interstitial O2 in a-InGaZnO4 (cooling rate 3 K/ps) (at a site beside a void where it rests at charge 0 as a triplet O2 molecule, with O bonded to no metal, and O bonded to no metal, Fermi level at the conduction band minimum, against O2 gas) was studied in HSE06 (relaxed in HSE06) (remark: a learned potential made the glass; not checked against measurements, and a related check on crystals missed; without dispersion; one site in one model), where its formation energy (charge 0) equals 0.89 eV, its formation energy (charge -1) equals 0.26 eV and its formation energy (charge -2) equals -0.12 eV.

adsorbed cyclo[C(CCH3)CCHCHCH] on the Si-terminated CoSi2(111) surface was studied in rev-vdW-DF2 (remark: this method missed its lab check), where its formation energy (against CH4(g) and H2(g)) equals 7.63 eV.